Computed values

According to harmonic transition-state theory on rev-vdW-DF2, Ti(CH2)* dissociation to Ti* + CH2* over Si/Ti-terminated Ti5Si3(0001) (remark: this method missed its lab check on barriers; the program warned about an electronic state; the saddle has no imaginary mode on a rigid slab) has a log10 kf(200 °C) in s⁻¹ of 12.2, a log10 kf(300 °C) in s⁻¹ of 12.3, a log10 kf(400 °C) in s⁻¹ of 12.4 and a log10 of the site-normalized backward rate constant in s⁻¹ at unit coverages, 300 °C of 9.6.

At the LAK on r2SCAN geometries level, Si3Ge in the P-4m2 structure with 3.12% substitution of Ge by Bi (3.8×10²⁰ cm⁻³) (ordered alloy, periodic array of neutral dopants, at the undoped r2SCAN lattice, no spin-orbit coupling) (remark: not checked against measurements) shows a doping-induced valence band edge shift (aligned at the host cores) of -0.012 eV, a spectral weight retained by the valence band edge of 100 %, a VBM weight on Bi of 1.4 %, a shift of the conduction band minimum on doping, referenced to the host atomic cores of -0.149 eV, a remaining spectral weight at the bottom of the conduction band of 84 % and a bismuth character of the conduction band edge of 9.2 %.

At the PBEsol (partly with r2SCAN force constants) + T-matrix and Boltzmann transport level, interstitial Cl in 4H-SiC in P63mc (4H polytype, charge +1, no free-carrier scattering, 1e20 defects/cm³) (remark: the same calculation in r2SCAN missed its lab check on dopants that give free carriers; the defect's scattering is probably a little low) shows a κ_lat perpendicular to c at 300 K of 205 W/(m·K) and a κph(300 K) along c of 184 W/(m·K).

According to r2SCAN+rVV10//rev-vdW-DF2, Al(acac)(CH3)2* → Al(CH3)2* + acac* on the Al-terminated Ni2Al3(10-11) surface (acac: acetylacetonate) (remark: this method puts whole depositions too far uphill) has an energy change of the surface reaction, each species adsorbed on its own of 0.57 eV.